Mo substituting for W in 2H-tungsten disulfide (space group P6_3/mmc, hexagonal) (2H polytype, at the measured lattice, charge 0, atom: S with 1 Mo at 2.40 Å and 2 W at 2.40 Å, 2.4 Å from the defect) was studied in r²SCAN ΔSCF (remark: such values missed their lab check, which had only other elements), where its core-level S 2p binding-energy shift (relative to the perfect crystal) equals -0.06 eV, its initial-state part of the S 2p shift (relative to the perfect crystal) equals -0.02 eV and its final-state (screening) part of the S 2p shift (relative to the perfect crystal) equals -0.04 eV.